First-principles data

Task: estimate the DFT (r2SCAN) result for the H interstitial at SiO2/4H-SiC interfaces on the two polar faces (4.1 Å into the amorphous SiO2 from interface 2, the C face, (000-1), of 4H-SiC against SiO2, bonded to 1 O at charge +1, bonded to 1 Si at charge -1) (remark: one site in one model; the same calculation in HSE06 missed its lab check).
Answer: transition level above valence band of 4H-SiC (+1/-1) 2.12 eV